First-principles data

Q: What does DFT-PBEsol give for GaAg<sub>2</sub>Tb (No. 225) (-2.4% [001] uniaxial strain)?
A: The near-Fermi-level density of states (DOS, window half-width ≈ 0.2 eV) is 1.991 states/eV per atom, the Fermi-surface average of v<sub>F</sub> is 1.287 10⁵ m/s, the spin polarization ratio near the Fermi energy is -82.53 %, the highest spin moment of any atom is 5.761 μ_B, the energy difference ΔE with respect to the unstrained lattice is 1.000 meV per atom and the tension-positive uniaxial stress is -0.679 GPa.

Task: estimate the SevenNet-0 (machine-learned potential) result for Mg<sub>6</sub>S<sub>5</sub>Se (No. 156) ((10-10) biaxial strain, ε = +1%).
Answer: energy difference ΔE with respect to the unstrained lattice 1.254 meV per atom and mean in-plane stress σ<sub>∥</sub> (positive = tensile) 0.846 GPa